Q: What does LC-ωPBE-D3(BJ)/SMD//B3LYP-D4 give for the aqueous oxidation of the Ge-Si bond of Ge(SiH3)2(OH)-SiH3 (a cluster model of SiGe) by H2O2 with F⁻ (3 further explicit waters, etchant at 1 mol/L, its parts already together, multistep oxidation) (remark: this method missed its lab check; no saddle was found, so a constrained structure stands in for it)?
A: The Gibbs energy at 25 °C of the second transition state, where the germanium–silicon bond breaks, referenced to infinitely separated reactants is 62.7 kJ mol⁻¹ and the relative Gibbs energy of TS3 at 25 °C (Si-O bond formation and H transfer, separated reactants = 0) is 56.9 kJ mol⁻¹.

Q: What does ωB97M-V/SMD//B3LYP-D4 give for the attack of HF2⁻ on Si(OH)3-OSi(CH3)3 (a cluster representing a silylated oxide or low-κ dielectric film) that breaks the Si–O bond in water (3 extra explicit H2O, [etchant] = 1 M, associative pathway) (remark: this method missed its lab check; in ωB97M-V/SMD it lies below a neighboring minimum, so is no barrier from that side)?
A: The Gibbs energy at 25 °C of the second transition state, where the silicon–oxygen bond breaks, referenced to infinitely separated reactants is 36.5 kJ mol⁻¹.

Task: estimate the ωB97M-V/C-PCM//B3LYP-D4 result for aqueous H2O2 oxidation of the Si-H bond of SiH2(NH2)-H, a model cluster for H-rich nitride or polysilazane (microsolvated by 3 additional H2O, c(etchant) = 1 mol/L, oxidation in multiple steps) (remark: this method missed its lab check; probably too high, as this functional overestimates saddles with a long O-O bond).
Answer: ΔG‡ of TS2 measured from the separated reactants at 25 °C (H–O formation with Si–H and O–O scission) 75.3 kJ mol⁻¹

Q: What does ωB97M-V/C-PCM//B3LYP-D4 give for aqueous Si–N hydrolysis (cluster: Si(OH)3-NHSi(CH3)3, model for: SiCN, reagent: H2O, assisting species: H3PO4) (3 extra explicit H2O, [etchant] = 1 M, associative pathway) (remark: this method missed its lab check; in ωB97M-V/SMD it lies below a neighboring minimum, so is no barrier from that side)?
A: The G(TS2) − G(separated reactants) for H transfer at 25 °C is 24.4 kJ mol⁻¹.

Q: What does LC-ωPBE-D3(BJ)/SMD//B3LYP-D4 give for the reaction in which OH⁻, accompanied by N(CH3)4⁺, splits the Si–N bond of the silicon nitride model fragment Si(NHSiH3)(NH2)2-NH2 in an aqueous medium (3 extra explicit H2O, [preassociated etchant] = 1 M, associative mechanism) (remark: this method missed its lab check; in ωB97M-V/SMD it lies below a neighboring minimum, so is no barrier from that side)?
A: The G(TS2) − G(separated reactants) for H transfer at 25 °C is 31.8 kJ mol⁻¹ and the ΔG(separated reactants → Si-N cleavage TS3) at 25 °C is 23.7 kJ mol⁻¹.

Task: estimate the r²SCAN-D4/SMD//B3LYP-D4 result for the aqueous cleavage of the Si-N bond of Si(NH2)2-NH in the ring Si(NH2)2NH(SiH2NH) (a cluster model of silicon nitride) by water (helped by H3PO4) (3 further explicit waters, etchant at 1 mol/L, associative path) (remark: this method missed its lab check; in ωB97M-V/SMD it lies below a neighboring minimum, so is no barrier from that side).
Answer: G(TS2) − G(separated reactants) for H transfer at 25 °C -24.0 kJ mol⁻¹, free energy of the H-transfer transition state TS4 relative to the isolated reactants at 25 °C -75.4 kJ mol⁻¹ and Gibbs free energy of TS5 (H transfer) relative to the separated reactants at 25 °C -95.0 kJ mol⁻¹

Task: estimate the ωB97M-V/SMD//B3LYP-D4 result for Si–O bond cleavage in Si(OSiH3)(OH)2-OSiH3 (a cluster model of SiO2) by H3PO4 in aqueous solution (no added explicit waters, c(etchant) = 1 mol dm⁻³, via an associative pathway) (remark: this method missed its lab check; in ωB97M-V/SMD it lies below a neighboring minimum, so is no barrier from that side).
Answer: Gibbs energy at 25 °C of the second transition state, where the silicon–oxygen bond breaks, referenced to infinitely separated reactants 59.3 kJ mol⁻¹

Q: What does r²SCAN-D4/SMD//B3LYP-D4 give for the aqueous cleavage of the Si-O bond of Si(CH3)(OH)2-OSiH3 (a cluster model of a low-k organosilicate) by water (2 further explicit waters, in pure water, associative path) (remark: this method missed its lab check; in ωB97M-V/SMD it lies below a neighboring minimum, so is no barrier from that side)?
A: The G(TS2) − G(separated reactants) for H transfer at 25 °C is 93.7 kJ mol⁻¹.

Q: What does ωB97M-V/SMD//B3LYP-D4 give for cleavage of the Si–C bond in SiF3-CH3, a molecular model of low-k organosilicate glass, by the F⁻ ion in water (6 extra explicit H2O, [etchant] = 1 M, associative pathway) (remark: this method missed its lab check; in ωB97M-V/SMD it lies below a neighboring minimum, so is no barrier from that side; the vibrations don't confirm a saddle)?
A: The ΔG_TS2 relative to the free reactants (Si-O bond forming, T = 25 °C) is 4.1 kJ mol⁻¹.

Task: estimate the PBE0-D3(BJ)/SMD//B3LYP-D4 result for the breaking of the Si-N bond by OH⁻(aq) in SiN_x modeled as the cluster Si(NH2)3-NH2 (1 explicit waters beyond the reactants, c(etchant) = 1 mol/L, associative) (remark: this method missed its lab check; in ωB97M-V/SMD it lies below a neighboring minimum, so is no barrier from that side; with so few waters the separated reactants lie too high, so the etchant seems too reactive).
Answer: G(TS2) − G(separated reactants) for H transfer at 25 °C 32.6 kJ mol⁻¹

Q: What does LC-ωPBE-D3(BJ)/SMD//B3LYP-D4 give for the aqueous cleavage of the Si-O bond of Si(OH)2-O in the ring Si(OH)2O(SiH2O)3 (a cluster model of SiO2) by HF with H3PO4 (3 further explicit waters, etchant at 1 mol/L, its parts already together, associative path) (remark: this method missed its lab check; in ωB97M-V/SMD it lies below a neighboring minimum, so is no barrier from that side)?
A: The G_rel of transition state 2 (H transfer and Si–O bond rupture, 25 °C, zero at the isolated reactants) is 41.0 kJ mol⁻¹.

Task: estimate the ωB97M-V/C-PCM//B3LYP-D4 result for the aqueous-phase reaction of OH⁻ with the hydrogen-terminated Si10 cage that cleaves the SiH-Si bond at a corner representing the (111) surface (3 extra explicit H2O, [etchant] = 1 M, associative pathway) (remark: this method missed its lab check; no saddle was found, so a constrained structure stands in for it; in ωB97M-V/SMD it lies below a neighboring minimum, so is no barrier from that side).
Answer: free energy of the second transition state (Si–Si bond breaking) with respect to the isolated reactants at 25 °C 17.4 kJ mol⁻¹